Calculated properties

crystal & symmetry & case & functional & result \\
\hline
NaHoCl4 & P-1 & (010) surface & r2SCAN+rVV10 & adsorption energy of CO calculated with this run's functional -0.36 eV \\
ScMoRu2 & Fm-3m & (331) surface & r2SCAN+rVV10 & specific surface energy 2.41 J m-2 \\